First-principles data

## NbCo₄Al₅ (space group P4/mmm, No. 123)
DFT (LDA) results
DOS near EF (about ±0.2 eV): 0.534 states/eV per atom

## Sc₂Zn₂AsSbO₂ (space group P4mm, No. 99)
DFT (LDA) results
DOS near EF (about ±0.2 eV): 0.267 states/eV per atom